Simulation summary

PW91 run on AlIn₄N₃Sb₂ in R3m, #160 (remark: doubtful) finished: density of states within about 0.2 eV of the Fermi level = 0.234 states/eV per atom